Relaxed structures from a DFT study of Mg on Si's site next to O on C's site in SiC (P63mc)

They can include metastable forms and reference structures, such as a clean host or a free molecule. Learned potentials proposed many of the starting structures, and made any amorphous part.

A periodic cell (C199MgOSi199, charge +1, net moment 1 μB), relaxed in r2SCAN:
400
Lattice="15.3894 0 0 -7.6947 13.3276 0 0 0 20.1543" pbc="T T T"
Si 0 0 -0.002
Si 3.077 0 -0.002
Si 6.155 0 -0.002
Si -1.54 2.666 -0.001
Si 1.539 2.666 -0.001
Si 4.616 2.666 -0.001
Si 7.695 2.666 -0.001
Si 10.772 2.666 -0.002
Si -4.617 7.995 -0.001
Si -1.539 7.996 -0.002
Si 7.694 7.996 -0.002
Si -6.156 10.662 -0.002
Si -3.078 10.662 -0.002
C 0 -0.001 1.89
C 3.077 -0.001 1.891
C 6.155 -0.001 1.89
C 9.234 0 1.888
C 12.311 0 1.888
C -1.54 2.666 1.889
C 1.54 2.665 1.891
C 4.615 2.665 1.891
C 7.695 2.666 1.889
C 10.772 2.665 1.889
C -3.078 5.331 1.888
C -0.001 5.332 1.888
C 3.077 5.333 1.886
C 6.156 5.332 1.888
C 9.233 5.331 1.888
C -4.617 7.995 1.89
C -1.539 7.997 1.89
C 1.539 7.997 1.888
C 4.616 7.997 1.888
C 7.694 7.997 1.89
C -6.156 10.662 1.891
C -3.078 10.662 1.891
C 0 10.661 1.888
C 3.077 10.662 1.888
C 6.155 10.661 1.888
Si -0.001 1.778 2.515
Si 3.077 1.774 2.519
Si 6.156 1.778 2.515
Si 9.233 1.777 2.517
Si 12.311 1.777 2.517
Si -1.539 4.443 2.517
Si 1.539 4.445 2.514
Si 4.616 4.445 2.514
Si 7.694 4.443 2.517
Si 10.772 4.442 2.517
Si -3.078 7.106 2.516
Si 0.001 7.108 2.516
Si 3.077 7.109 2.516
Si 6.154 7.108 2.516
Si 9.233 7.106 2.516
Si -4.617 9.771 2.513
Si -1.538 9.773 2.515
Si 1.539 9.774 2.516
Si 4.616 9.774 2.516
Si 7.693 9.773 2.515
Si -6.155 12.44 2.515
Si -3.079 12.44 2.515
Si 0.002 12.439 2.513
Si 3.077 12.439 2.516
Si 6.153 12.439 2.513
C 0 1.777 4.412
C 3.077 1.771 4.424
C 6.155 1.777 4.412
C 9.233 1.777 4.414
C 12.311 1.777 4.414
C -1.538 4.443 4.414
C 1.54 4.447 4.408
C 4.615 4.447 4.408
C 7.693 4.443 4.414
C 10.772 4.442 4.414
C -3.078 7.107 4.414
C 0 7.109 4.413
C 3.077 7.111 4.413
C 6.154 7.109 4.413
C 9.233 7.107 4.414
C -4.617 9.77 4.415
C -1.539 9.773 4.417
C 1.539 9.775 4.414
C 4.616 9.775 4.414
C 7.694 9.773 4.417
C -6.155 12.437 4.42
C -3.079 12.437 4.42
C 0.002 12.438 4.409
C 3.077 12.439 4.413
C 6.152 12.438 4.409
Si 6.162 0.001 5.025
Si 9.235 0.001 5.033
Si 12.31 0.001 5.033
Si 15.382 0.001 5.025
Si -1.539 2.666 5.035
Si 1.537 2.673 5.028
Si 4.618 2.673 5.028
Si 7.694 2.666 5.035
Si 10.772 2.665 5.035
Si 0.001 5.332 5.033
Si 3.077 5.335 5.033
Si 6.154 5.332 5.033
Si 9.233 5.328 5.035
Si 12.312 5.328 5.035
Si -1.538 7.993 5.032
Si 1.539 7.998 5.035
Si 4.616 7.998 5.035
Si 7.693 7.993 5.032
Si 10.772 7.989 5.03
Si -3.077 10.658 5.02
Si 0.003 10.664 5.033
Si 3.077 10.664 5.035
Si 6.152 10.664 5.033
Si 9.232 10.658 5.02
Si -4.617 13.323 5.04
C 9.235 0 6.924
C 12.31 0 6.924
C -1.538 2.666 6.927
C 1.54 2.679 6.908
C 4.615 2.679 6.908
C 7.693 2.666 6.927
C 10.772 2.665 6.926
C -3.077 5.329 6.926
C 0 5.335 6.923
C 3.077 5.338 6.924
C 6.155 5.335 6.923
C 9.232 5.329 6.926
C -1.538 7.995 6.925
C 1.538 8 6.926
C 4.617 8 6.926
C 7.693 7.995 6.925
C 10.772 7.99 6.926
C -3.079 10.653 6.937
C -0.003 10.663 6.927
C 3.077 10.664 6.927
C 6.158 10.663 6.927
C 9.234 10.653 6.937
C -1.53 13.322 6.91
C 7.685 13.322 6.909
C -4.617 13.312 6.989
Si -3.076 8.864 7.548
Si 9.231 8.864 7.548
Si -4.617 11.515 7.461
Si -1.533 11.558 7.545
Si 7.688 11.558 7.545
Si 1.501 0.919 7.552
Si 4.653 0.919 7.551
Si 7.7 0.891 7.555
Si 10.772 0.89 7.555
Si 13.845 0.891 7.555
Si -0.001 3.561 7.556
Si 3.077 3.561 7.551
Si 6.156 3.561 7.556
Si 9.233 3.552 7.557
Si 12.312 3.552 7.557
Si -1.538 6.216 7.555
Si 1.539 6.223 7.556
Si 4.616 6.223 7.556
Si 7.693 6.216 7.555
Si 10.772 6.208 7.555
Si 0.002 8.885 7.555
Si 3.077 8.887 7.556
Si 6.153 8.885 7.555
Si 1.54 11.553 7.555
Si 4.615 11.553 7.555
C 1.365 0.995 9.376
C 4.79 0.995 9.376
C 3.077 3.562 9.447
C -3.084 8.872 9.447
C 9.239 8.872 9.447
O -4.617 11.329 9.365
C -1.575 11.556 9.445
C 7.73 11.556 9.445
C 7.716 0.888 9.452
C 10.772 0.889 9.451
C 13.828 0.888 9.451
C -0.015 3.583 9.452
C 6.17 3.583 9.452
C 9.235 3.553 9.452
C 12.309 3.553 9.452
C -1.545 6.224 9.451
C 1.538 6.227 9.452
C 4.617 6.227 9.452
C 7.7 6.224 9.451
C 10.772 6.213 9.452
C -0.004 8.887 9.452
C 3.077 8.888 9.453
C 6.159 8.888 9.452
C 1.532 11.55 9.452
C 4.622 11.55 9.452
Mg -4.617 13.31 10.044
Si 6.165 0.013 10.093
Si 15.38 0.014 10.092
Si -1.539 2.67 10.08
Si 1.528 2.686 10.08
Si 4.627 2.687 10.08
Si 7.694 2.67 10.08
Si 10.772 2.665 10.08
Si -0.001 5.345 10.081
Si 3.077 5.337 10.078
Si 6.156 5.345 10.081
Si 9.232 5.326 10.08
Si 12.312 5.326 10.08
Si -1.528 7.984 10.082
Si 1.541 7.999 10.079
Si 4.614 7.999 10.079
Si 7.683 7.984 10.082
Si 10.772 7.972 10.087
Si -3.009 10.586 10.097
Si 9.164 10.587 10.097
Si 0.001 10.658 10.082
Si 3.077 10.659 10.08
Si 6.154 10.658 10.082
Si 1.546 13.323 10.086
Si 4.609 13.323 10.086
C -6.135 10.67 11.944
C -3.099 10.67 11.944
C 0.001 -0.001 11.972
C 6.154 -0.001 11.973
C 9.234 -0.001 11.969
C 12.31 -0.001 11.969
C -1.538 2.665 11.967
C 1.54 2.667 11.968
C 4.615 2.667 11.968
C 7.693 2.665 11.967
C 10.772 2.664 11.967
C -3.078 5.329 11.966
C 0 5.335 11.968
C 3.077 5.334 11.966
C 6.155 5.335 11.968
C 9.233 5.329 11.966
C -1.541 7.997 11.965
C 1.538 7.999 11.966
C 4.617 7.999 11.966
C 7.696 7.997 11.965
C 10.772 7.991 11.967
C -0.005 10.665 11.964
C 3.077 10.664 11.966
C 6.16 10.665 11.964
C -4.617 13.318 12.107
Si 0.004 1.78 12.601
Si 3.078 1.759 12.61
Si 6.151 1.78 12.601
Si 9.232 1.778 12.6
Si 12.312 1.778 12.6
Si -1.537 4.442 12.599
Si 1.54 4.441 12.6
Si 4.615 4.441 12.6
Si 7.692 4.442 12.599
Si 10.772 4.44 12.6
Si -3.076 7.101 12.602
Si 0.003 7.108 12.602
Si 3.077 7.108 12.599
Si 6.152 7.108 12.602
Si 9.231 7.101 12.602
Si -4.617 9.763 12.603
Si -1.537 9.772 12.597
Si 1.539 9.774 12.599
Si 4.616 9.774 12.599
Si 7.692 9.772 12.597
Si -0.002 12.443 12.604
Si 3.078 12.439 12.604
Si 6.157 12.444 12.604
Si -6.139 12.458 12.62
Si -3.096 12.458 12.62
C 0.002 1.776 14.496
C 3.078 1.791 14.511
C 6.153 1.776 14.496
C 9.233 1.777 14.493
C 12.312 1.777 14.493
C -1.539 4.442 14.493
C 1.538 4.445 14.494
C 4.617 4.445 14.494
C 7.694 4.442 14.493
C 10.772 4.442 14.493
C -3.079 7.107 14.492
C -0.001 7.11 14.493
C 3.078 7.11 14.492
C 6.156 7.11 14.493
C 9.234 7.107 14.492
C -4.617 9.775 14.491
C -1.543 9.774 14.487
C 1.538 9.775 14.492
C 4.617 9.775 14.492
C 7.698 9.774 14.487
C -6.172 12.428 14.514
C -3.062 12.428 14.514
C 0.002 12.44 14.495
C 3.077 12.44 14.495
C 6.153 12.44 14.495
Si 3.078 0.001 15.11
Si 9.234 0.001 15.119
Si 12.311 0.001 15.119
Si 15.386 -0.001 15.126
Si -1.537 2.665 15.118
Si 1.541 2.668 15.123
Si 4.614 2.668 15.123
Si 7.692 2.665 15.118
Si 10.772 2.665 15.117
Si -3.078 5.329 15.117
Si 0 5.331 15.117
Si 3.078 5.331 15.117
Si 6.155 5.331 15.117
Si 9.233 5.329 15.117
Si -4.617 7.996 15.118
Si -1.54 7.996 15.116
Si 1.539 7.997 15.117
Si 4.616 7.997 15.117
Si 7.695 7.996 15.116
Si -3.076 10.663 15.126
Si -0.001 10.664 15.116
Si 3.077 10.663 15.117
Si 6.156 10.664 15.116
Si 9.231 10.663 15.126
Si -1.537 13.326 15.126
C 3.078 -0.001 17.006
C 6.158 0.001 17.012
C 9.233 0.001 17.006
C 12.311 0.001 17.006
C 15.387 0.001 17.012
C -1.54 2.666 17.007
C 1.536 2.667 17.011
C 4.619 2.668 17.011
C 7.695 2.666 17.007
C 10.772 2.666 17.005
C -3.078 5.331 17.005
C -0.001 5.332 17.006
C 3.077 5.332 17.005
C 6.156 5.332 17.006
C 9.233 5.331 17.005
C -4.617 7.996 17.005
C -1.54 7.997 17.004
C 1.538 7.997 17.005
C 4.617 7.997 17.005
C 7.695 7.997 17.004
C -3.079 10.658 17.011
C -0.002 10.662 17.004
C 3.078 10.662 17.005
C 6.157 10.662 17.004
C 9.234 10.658 17.011
Si 1.539 0.889 17.636
Si 4.616 0.889 17.637
Si 7.695 0.89 17.639
Si 10.772 0.889 17.636
Si 13.85 0.89 17.639
Si -0.001 3.554 17.638
Si 3.077 3.554 17.637
Si 6.156 3.554 17.638
Si 9.233 3.554 17.636
Si 12.311 3.554 17.635
Si -1.539 6.22 17.635
Si 1.539 6.22 17.635
Si 4.616 6.22 17.635
Si 7.694 6.22 17.635
Si 10.772 6.219 17.635
Si -3.079 8.884 17.638
Si -0.001 8.885 17.635
Si 3.078 8.885 17.635
Si 6.156 8.885 17.635
Si 9.234 8.884 17.638
Si -4.617 11.552 17.637
Si -1.54 11.551 17.637
Si 1.538 11.551 17.635
Si 4.617 11.551 17.635
Si 7.695 11.551 17.637
C 1.539 0.889 19.533
C 4.616 0.889 19.533
C 7.695 0.889 19.534
C 10.772 0.889 19.531
C 13.85 0.889 19.534
C -0.001 3.555 19.533
C 3.077 3.555 19.533
C 6.156 3.555 19.534
C 9.233 3.554 19.531
C 12.311 3.554 19.531
C -1.54 6.22 19.53
C 1.538 6.22 19.53
C 4.617 6.22 19.53
C 7.695 6.22 19.53
C 10.772 6.219 19.531
C -3.079 8.884 19.533
C -0.001 8.885 19.53
C 3.077 8.885 19.53
C 6.156 8.885 19.53
C 9.234 8.884 19.533
C -4.617 11.55 19.533
C -1.539 11.55 19.533
C 1.538 11.55 19.53
C 4.617 11.55 19.53
C 7.694 11.55 19.533
Si 9.234 0 20.152
Si 12.311 0 20.152
Si -3.078 5.331 20.152
Si -0.001 5.332 20.152
Si 3.077 5.332 20.151
Si 6.156 5.332 20.152
Si 9.233 5.331 20.152
Si 1.539 7.997 20.152
Si 4.616 7.997 20.152
Si 0 10.661 20.152
Si 3.077 10.662 20.151
Si 6.155 10.661 20.152

A periodic cell (C199MgOSi199), relaxed in r2SCAN:
400
Lattice="15.3894 0 0 -7.6947 13.3276 0 0 0 20.1543" pbc="T T T"
Si 0 0.001 -0.001
Si 3.078 0.001 0
Si 6.155 0.001 -0.001
Si 9.234 0.001 -0.002
Si 12.311 0.001 -0.002
Si -1.54 2.666 0
Si 1.539 2.666 0.001
Si 4.616 2.666 0.001
Si 7.695 2.666 0
Si 10.772 2.666 -0.001
Si -3.078 5.331 -0.002
Si 0 5.331 -0.001
Si 3.078 5.332 -0.002
Si 6.156 5.331 -0.001
Si 9.233 5.331 -0.002
Si -4.617 7.996 -0.001
Si -1.539 7.996 -0.001
Si 7.694 7.996 -0.001
Si -6.156 10.662 -0.001
Si -3.078 10.662 -0.001
C 0 -0.001 1.89
C 3.078 -0.001 1.891
C 6.155 -0.001 1.89
C 9.234 0 1.887
C 12.311 0 1.887
C -1.54 2.666 1.889
C 1.54 2.665 1.892
C 4.615 2.665 1.892
C 7.695 2.666 1.889
C 10.772 2.665 1.889
C -3.078 5.331 1.889
C -0.001 5.332 1.888
C 3.078 5.332 1.887
C 6.156 5.332 1.888
C 9.233 5.331 1.889
C -4.617 7.996 1.89
C -1.539 7.997 1.89
C 1.539 7.997 1.888
C 4.616 7.997 1.888
C 7.694 7.997 1.89
C -6.156 10.662 1.891
C -3.078 10.662 1.891
C 0 10.661 1.888
C 3.078 10.662 1.887
C 6.155 10.661 1.888
Si -0.001 1.778 2.519
Si 3.078 1.774 2.524
Si 6.156 1.778 2.519
Si 9.233 1.777 2.519
Si 12.311 1.777 2.519
Si -1.539 4.442 2.519
Si 1.539 4.444 2.518
Si 4.616 4.444 2.518
Si 7.694 4.442 2.519
Si 10.772 4.442 2.519
Si -3.077 7.107 2.517
Si 0.001 7.108 2.518
Si 3.078 7.108 2.518
Si 6.154 7.108 2.518
Si 9.233 7.107 2.517
Si -4.617 9.772 2.515
Si -1.539 9.774 2.517
Si 1.539 9.773 2.517
Si 4.616 9.773 2.517
Si 7.694 9.774 2.517
Si -6.155 12.44 2.52
Si -3.079 12.44 2.52
Si 0.002 12.439 2.516
Si 3.078 12.439 2.517
Si 6.154 12.439 2.516
C -0.001 1.777 4.413
C 3.078 1.771 4.426
C 6.156 1.777 4.413
C 9.233 1.777 4.415
C 12.311 1.777 4.414
C -1.539 4.442 4.415
C 1.539 4.445 4.41
C 4.616 4.445 4.41
C 7.694 4.442 4.415
C 10.772 4.442 4.415
C -3.078 7.107 4.415
C 0 7.109 4.414
C 3.078 7.109 4.414
C 6.155 7.109 4.414
C 9.233 7.107 4.415
C -4.617 9.771 4.416
C -1.539 9.773 4.417
C 1.539 9.773 4.414
C 4.616 9.773 4.414
C 7.694 9.773 4.417
C -6.155 12.438 4.42
C -3.079 12.438 4.42
C 0.003 12.437 4.408
C 3.078 12.438 4.412
C 6.152 12.437 4.408
Si 6.163 0 5.032
Si 9.235 0 5.036
Si 12.31 0 5.036
Si 15.382 0 5.032
Si -1.538 2.664 5.04
Si 1.537 2.67 5.038
Si 4.618 2.67 5.038
Si 7.694 2.664 5.04
Si 10.772 2.664 5.039
Si -3.077 5.328 5.037
Si 0.001 5.33 5.037
Si 3.078 5.331 5.038
Si 6.154 5.33 5.037
Si 9.233 5.328 5.037
Si -1.537 7.994 5.034
Si 1.54 7.997 5.037
Si 4.616 7.997 5.037
Si 7.693 7.994 5.034
Si 10.772 7.991 5.033
Si -3.077 10.661 5.024
Si 0.003 10.664 5.035
Si 3.078 10.663 5.036
Si 6.152 10.664 5.035
Si 9.232 10.661 5.024
Si -4.617 13.324 5.054
C 9.236 -0.001 6.924
C 12.309 -0.001 6.924
C -1.538 2.664 6.929
C 1.539 2.674 6.912
C 4.616 2.674 6.912
C 7.693 2.664 6.929
C 10.772 2.665 6.928
C -3.077 5.33 6.927
C 0 5.334 6.925
C 3.078 5.333 6.926
C 6.156 5.334 6.925
C 9.233 5.33 6.927
C -1.538 7.996 6.925
C 1.538 7.998 6.927
C 4.617 7.998 6.927
C 7.694 7.996 6.925
C 10.772 7.991 6.927
C -3.079 10.655 6.938
C -0.002 10.662 6.927
C 3.078 10.662 6.926
C 6.157 10.662 6.927
C 9.235 10.655 6.938
C -1.528 13.322 6.909
C 7.683 13.322 6.909
C -4.617 13.316 6.985
Si -3.076 8.868 7.549
Si 9.231 8.868 7.549
Si -4.617 11.528 7.463
Si -1.532 11.562 7.546
Si 7.688 11.562 7.546
Si 1.499 0.91 7.579
Si 4.657 0.91 7.579
Si 7.7 0.887 7.563
Si 10.772 0.887 7.559
Si 13.845 0.887 7.563
Si 0.002 3.556 7.564
Si 3.078 3.551 7.558
Si 6.153 3.556 7.564
Si 9.232 3.551 7.559
Si 12.312 3.551 7.559
Si -1.537 6.216 7.557
Si 1.54 6.219 7.558
Si 4.616 6.219 7.558
Si 7.693 6.216 7.557
Si 10.772 6.21 7.557
Si 0.002 8.885 7.556
Si 3.078 8.886 7.557
Si 6.153 8.885 7.556
Si 1.54 11.554 7.556
Si 4.615 11.554 7.556
C 1.375 0.974 9.387
C 4.78 0.974 9.387
C 3.078 3.553 9.45
C -3.084 8.878 9.448
C 9.239 8.878 9.448
O -4.617 11.327 9.367
C -1.57 11.56 9.443
C 7.725 11.56 9.443
C 7.731 0.883 9.457
C 10.772 0.888 9.453
C 13.814 0.883 9.457
C -0.015 3.586 9.456
C 6.17 3.586 9.456
C 9.236 3.556 9.454
C 12.308 3.556 9.454
C -1.546 6.228 9.452
C 1.538 6.224 9.453
C 4.617 6.224 9.453
C 7.701 6.228 9.452
C 10.772 6.218 9.452
C -0.003 8.888 9.453
C 3.078 8.887 9.453
C 6.158 8.888 9.453
C 1.535 11.552 9.452
C 4.621 11.552 9.452
Mg 3.078 0.019 10.045
Si -0.009 0.04 10.071
Si 6.164 0.04 10.071
Si 9.244 0.004 10.08
Si 12.3 0.004 10.08
Si -1.539 2.667 10.074
Si 1.521 2.661 10.063
Si 4.635 2.661 10.063
Si 7.694 2.667 10.074
Si 10.772 2.665 10.077
Si -3.077 5.328 10.078
Si -0.004 5.34 10.078
Si 3.078 5.324 10.074
Si 6.159 5.34 10.078
Si 9.232 5.328 10.078
Si -1.529 7.988 10.08
Si 1.541 7.996 10.077
Si 4.614 7.996 10.077
Si 7.684 7.988 10.08
Si 10.772 7.979 10.086
Si -3.011 10.601 10.091
Si 9.167 10.601 10.091
Si -0.001 10.663 10.078
Si 3.078 10.661 10.077
Si 6.156 10.663 10.078
C -6.136 10.673 11.942
C -3.098 10.673 11.942
C -0.002 0.001 11.967
C 6.157 0.001 11.967
C 9.236 -0.001 11.969
C 12.308 -0.001 11.969
C -1.54 2.666 11.966
C 1.539 2.665 11.964
C 4.616 2.665 11.964
C 7.695 2.666 11.966
C 10.772 2.666 11.966
C -3.078 5.331 11.966
C -0.001 5.336 11.968
C 3.078 5.332 11.965
C 6.156 5.336 11.968
C 9.233 5.331 11.966
C -4.617 7.995 11.967
C -1.541 7.999 11.965
C 1.538 7.999 11.965
C 4.617 7.999 11.965
C 7.696 7.999 11.965
C -0.004 10.666 11.963
C 3.078 10.664 11.966
C 6.159 10.666 11.963
C -4.617 13.316 12.122
Si 0.005 1.778 12.596
Si 3.078 1.758 12.604
Si 6.15 1.778 12.596
Si 9.232 1.778 12.597
Si 12.313 1.778 12.597
Si -1.537 4.441 12.596
Si 1.54 4.436 12.593
Si 4.615 4.436 12.593
Si 7.692 4.441 12.596
Si 10.772 4.441 12.597
Si -3.076 7.104 12.599
Si 0.002 7.107 12.599
Si 3.078 7.106 12.595
Si 6.153 7.107 12.599
Si 9.232 7.104 12.599
Si -4.617 9.769 12.599
Si -1.537 9.776 12.593
Si 1.539 9.775 12.596
Si 4.616 9.775 12.596
Si 7.693 9.776 12.593
Si -0.004 12.448 12.597
Si 3.078 12.442 12.601
Si 6.159 12.448 12.597
Si -6.141 12.465 12.614
Si -3.093 12.465 12.614
C 0.001 1.777 14.496
C 3.078 1.793 14.511
C 6.154 1.777 14.496
C 9.233 1.778 14.493
C 12.311 1.778 14.493
C -1.539 4.443 14.492
C 1.538 4.446 14.492
C 4.618 4.446 14.492
C 7.694 4.443 14.492
C 10.772 4.443 14.492
C -3.079 7.109 14.492
C -0.001 7.11 14.493
C 3.078 7.11 14.491
C 6.156 7.11 14.493
C 9.234 7.109 14.492
C -4.617 9.778 14.49
C -1.543 9.775 14.486
C 1.538 9.775 14.491
C 4.617 9.775 14.491
C 7.698 9.775 14.486
C -6.174 12.429 14.514
C -3.06 12.429 14.514
C 0.003 12.44 14.493
C 3.078 12.44 14.495
C 6.152 12.44 14.493
Si 3.078 0.001 15.103
Si 6.159 -0.001 15.123
Si 9.234 0.001 15.116
Si 12.311 0.001 15.116
Si 15.386 -0.001 15.123
Si -1.537 2.665 15.115
Si 1.541 2.668 15.12
Si 4.614 2.668 15.12
Si 7.692 2.665 15.115
Si 10.772 2.665 15.115
Si -3.078 5.33 15.115
Si 0.001 5.331 15.114
Si 3.078 5.33 15.113
Si 6.154 5.331 15.114
Si 9.233 5.33 15.115
Si -4.617 7.998 15.116
Si -1.54 7.997 15.114
Si 1.539 7.998 15.114
Si 4.616 7.998 15.114
Si 7.695 7.997 15.114
Si -6.159 10.666 15.123
Si -3.075 10.666 15.123
Si 0 10.666 15.113
Si 3.078 10.664 15.115
Si 6.156 10.666 15.113
C 3.078 0 17.004
C 6.158 0.002 17.012
C 9.233 0.001 17.006
C 12.311 0.001 17.006
C 15.386 0.002 17.012
C -1.54 2.667 17.006
C 1.536 2.668 17.011
C 4.619 2.668 17.011
C 7.695 2.667 17.006
C 10.772 2.667 17.005
C -3.078 5.332 17.005
C -0.001 5.332 17.005
C 3.078 5.332 17.005
C 6.156 5.332 17.005
C 9.234 5.332 17.005
C -4.617 7.997 17.005
C -1.54 7.998 17.003
C 1.539 7.997 17.004
C 4.617 7.997 17.004
C 7.695 7.998 17.003
C -3.079 10.659 17.011
C -0.002 10.662 17.003
C 3.078 10.662 17.004
C 6.157 10.662 17.003
C 9.234 10.659 17.011
Si 1.54 0.889 17.635
Si 4.615 0.889 17.635
Si 7.695 0.89 17.638
Si 10.772 0.889 17.635
Si 13.85 0.89 17.638
Si -0.001 3.554 17.637
Si 3.078 3.554 17.636
Si 6.156 3.554 17.637
Si 9.233 3.554 17.635
Si 12.311 3.554 17.635
Si -1.539 6.22 17.634
Si 1.539 6.219 17.634
Si 4.616 6.219 17.634
Si 7.694 6.22 17.634
Si 10.772 6.219 17.634
Si -3.078 8.885 17.637
Si 0 8.886 17.633
Si 3.078 8.885 17.634
Si 6.156 8.886 17.633
Si 9.234 8.885 17.637
Si -4.617 11.553 17.636
Si -1.54 11.552 17.636
Si 1.538 11.552 17.633
Si 4.617 11.552 17.633
Si 7.695 11.552 17.636
C 1.539 0.889 19.533
C 4.616 0.889 19.533
C 7.695 0.889 19.533
C 10.772 0.889 19.53
C 13.85 0.889 19.533
C -0.001 3.555 19.534
C 3.078 3.555 19.533
C 6.156 3.555 19.534
C 9.234 3.555 19.531
C 12.311 3.555 19.531
C -1.54 6.22 19.53
C 1.538 6.22 19.53
C 4.617 6.22 19.53
C 7.695 6.22 19.53
C 10.772 6.22 19.531
C -3.078 8.884 19.533
C -0.001 8.885 19.53
C 3.078 8.885 19.53
C 6.156 8.885 19.53
C 9.234 8.884 19.533
C -4.617 11.551 19.533
C -1.539 11.55 19.532
C 1.538 11.551 19.53
C 4.617 11.551 19.53
C 7.694 11.55 19.532
Si 1.539 7.996 20.152
Si 4.616 7.996 20.152
Si 0 10.662 20.152
Si 3.078 10.662 20.152
Si 6.156 10.662 20.152
